First-principles data

According to DFT-r2SCAN, the Al₁₀Si₂Sr₃(101) surface in I4/mmm, No. 139 has a surface energy of 0.81 J m⁻².

At the DFT-r2SCAN level, the Al₅Hf₂Ir₅Os₅Ti₂Zr(301) surface in C2, No. 5 shows a surface energy of 2.84 J m⁻².

According to DFT-r2SCAN, the Mo₂Ru₂Ti₃(022̄7) surface in R3̄m, No. 166 has a surface energy of 3.14 J m⁻².

At the DFT-r2SCAN level, the Hf₂Re₅WY(311) surface in C222₁, No. 20 shows a surface energy of 2.90 J m⁻².

According to DFT-r2SCAN, the AgAuPt₄(0001) surface in P3m1, No. 156 has a surface energy of 1.07 J m⁻².

At the DFT-r2SCAN level, the Hf₅Si₃(101̄0) surface in P6₃/mcm, No. 193 shows a surface energy of 2.34 J m⁻².

According to DFT-PBEsol, the (10-13) surface of Pd2HfGa in P63/mmc has a surface energy of 1.81 J m⁻².

According to DFT-r2SCAN, the InNiSc(201) surface in Pmma, No. 51 (no spin) has a surface energy of 1.37 J m⁻².

At the DFT-r2SCAN level, the (211) surface of RbTaO3 in Pm-3m (remark: may be polar) shows a surface energy of 2.06 J m⁻².

At the DFT-r2SCAN level, the O₅Te₂(100) surface in P2₁, No. 4 shows a surface energy of 0.73 J m⁻².

At the DFT (LDA) level, the Ge₂Ni₄Zr(221) surface in P4₂/mnm, No. 136 (no spin) shows a surface energy of 2.10 J m⁻².

At the DFT-r2SCAN level, the CsF₂Rb(102) surface in Pnma, No. 62 shows a surface energy of 0.26 J m⁻².